Simulation summary

WPCl, atomically thin sheet, strained +2% along both in-plane axes by HSE06@PBE => calculated direct gap Eg,dir 1.445 eV
rhombohedral YSc3GaN5 in R3m by PET-MAD-S 1.6 (machine-learned potential) => isotropic shear modulus μ (Hill approximation) 117.7 GPa, VRH Young's modulus 293.0 GPa, elastic stiffness coefficient c11 374.4 GPa, elastic stiffness coefficient c12 118.5 GPa, elastic stiffness coefficient c13 84.32 GPa, elastic stiffness coefficient c33 398.0 GPa
tetragonal Rb3HI2 in P4/mmm by PBE => calculated direct gap Eg,dir 3.324 eV
hexagonal Nb3TiN4 in P-6m2, biaxially strained by -1% in the (0001) plane by PBE => cell volume per atom 10.5 A^3/atom
orthorhombic Fe3Co2Ni7 in Pmmm, (001)-plane biaxial strain: -3%, cell clamped out of plane by EAM (force field) => elastic strain energy 23.16 meV atom⁻¹, mean biaxial stress (tension positive) -11.94 GPa
ZrCd in P4/nmm by PET-OMat-S (machine-learned potential) => cell volume per atom 22.2 A^3/atom
rhombohedral Zn8Se7Te in R3m, -0.75% uniaxial deformation along [0001] by PET-OMat-S (machine-learned potential) => cell volume per atom 24.2 A^3/atom
orthorhombic TeO2 in Pmc21 by PBE+D3(BJ) (remark: doubtful) => calculated Eg 3.15 eV [experiment: TeO2 (amorphous): optical gap 3.79 eV (bulk glass)]
trigonal TaSn4S9Se in P3m1 by PBE (remark: doubtful: it includes the strain energy of another functional's geometry) => heat of formation -0.40 eV/atom
HgZnSeTe in R3m, +2% uniaxial strain along [11-20] by PBE => mean strain normal to the load axis -0.617 %
trigonal PtCuSn2 in P-3m1, (0001)-plane biaxial strain: +1.6%, cell clamped out of plane by PBE => electronic DOS in a window of about ±0.2 eV centered on the Fermi energy 0.402 states/eV per atom, average vF 8.518 10⁵ m/s
NbSSe, atomically thin sheet, strained -3% along both in-plane axes by PBEsol => electronic DOS in a window of about ±0.2 eV centered on the Fermi energy 0.874 states/eV per atom, elastic strain energy 28.16 meV atom⁻¹, mean normal membrane stress (tension positive) -4.634 N/m
rhombohedral ZrSi6C4Ge3 in R3m by AM05 => cell volume per atom 14.5 A^3/atom
TiTaO4 in Cmmm by r²SCAN => net magnetization 0.13 μB/atom
GeSe, atomically thin sheet by HSE06 => ionization potential (IP) 4.40 eV
cubic TiS2 in Fd-3m, +2.25% biaxial strain in the (001) plane, other dimensions held by GFN1-xTB (tight binding) => lowest zone-center optical phonon frequency (negative if imaginary) -43.24 cm⁻¹
trigonal Ti3Ta3Al2C4 in P-3m1 by SCAN => electronic DOS in a window of about ±0.4 eV centered on the Fermi energy 0.274 states/eV per atom
trigonal SrGeTeS6 in P-31m by SCAN (remark: doubtful: it includes the strain energy of another functional's geometry) => ΔE relative to the P312 configuration 77.90 meV atom⁻¹
rhombohedral Cd5Sn in R32, biaxially strained by +1% in the (0001) plane by LDA => calculated Eg 0.00 eV
CrWVO6 in P-421m, +2.4% biaxial strain in the (001) plane, other dimensions held by MACE-MPA-0 (machine-learned potential) => elastic strain energy 15.06 meV atom⁻¹, mean biaxial stress (tension positive) 8.488 GPa
GeSSe, atomically thin sheet, in the unit cell of SnSSe by PBEsol (remark: doubtful) => ionization potential (IP) 6.31 eV
monoclinic Ge4SSe2Te in Pm, biaxially strained by +1% in the (001) plane by rev-vdW-DF2 => elastic strain energy 1.222 meV atom⁻¹, mean biaxial stress (tension positive) 0.843 GPa
SnO, atomically thin sheet, uniaxially strained by +1.5% along a shortest lattice vector by r²SCAN => me* 0.99 mₑ
monoclinic TaWMo2 in P2/m, biaxially strained by +2% in the (001) plane by r²SCAN => cell volume per atom 16.6 A^3/atom